Calculated properties

Crystal, Space group, Functional, NN Rh–Si separation [Å], NN Mg–Rh separation [Å], NN Y–Rh separation [Å]
Y2MgRh4Si3, P-4m2, r2SCAN, 2.36, 2.51, 3.09